crystal & case & functional & length of the new As-In bond in the product [Å] & length of the new H-P bond in the product [Å] \\
\hline
clean InP(110) surface & reaction AsH3(g) → AsH2* + H* (dissociative adsorption; AsH2 goes to the In atom and H to the P atom) at two bonded surface atoms (bare In and bare P), cell area 1.47 nm² & r2SCAN+rVV10 & 2.62 & 1.42 \\